Crystal & Symmetry & System & Theory & Remark & Formation energy [eV] \\
\hline
Hg2BeTe3 & P3m1 & neutral mercury monovacancy (VHg) (site 1 of 4), 36-atom cell, from the pure elements & PBEsol+D3(BJ) & doubtful: it includes the strain energy of another functional's geometry & 1.3 \\
Cd2MgTe3 & P3m1 & neutral interstitial lithium atom (Li_i), 36-atom cell, from the pure elements & MS1 & doubtful: it includes the strain energy of another functional's geometry & 0.4 \\
TaHf4C5 & R-3m & neutral carbon monovacancy (VC) (site 1 of 3), 30-atom cell, from the pure elements & revTPSS & doubtful: it includes the strain energy of another functional's geometry & 1.6 \\
AgRb2Cl7 & C2/m & neutral silver monovacancy (VAg), 40-atom cell, from the pure elements & PET-OMat-S (machine-learned potential) & - & 1.6 \\
FeTi3 & Cmcm & neutral titanium monovacancy (VTi) (15-fold site), 24-atom cell, Fe-rich & PET-OMat-S (machine-learned potential) & - & 2.2 \\
Sn2In3IrLa3 & P31m & neutral iridium on the indium site (IrIn), 27-atom cell, from the pure elements & PET-OMat-S (machine-learned potential) & - & 0.8 \\
Zn3Cd3S4Te2 & Cm & neutral cadmium on the tellurium site (CdTe) (next to 1 Cd and 3 Zn), 36-atom cell, from the pure elements & PBEsol & - & 1.9 \\
AgAu4Ni & P4/mmm & neutral gold monovacancy (VAu) (next to 4 Ag and 8 Au), 24-atom cell, from the pure elements & PET-OMAD-S (machine-learned potential) & - & 0.7 \\
V4C3 & Cmmm & neutral H interstitial, 28-atom cell, C-rich & rev-vdW-DF2 & doubtful: it includes the strain energy of another functional's geometry & -0.5 \\
HfN & P63/mmc & neutral interstitial carbon atom (C_i), 36-atom cell, N-rich & r²SCAN & - & 4.6 \\
In2Zr9Mg & P4/mmm & neutral indium monovacancy (VIn), 24-atom cell, from the pure elements & PBEsol & - & 3.9 \\
WTi3Si8 & C222 & neutral titanium monovacancy (VTi) (site 1 of 2), 24-atom cell, from the pure elements & HSE06 & doubtful: it includes the strain energy of another functional's geometry & 3.7 \\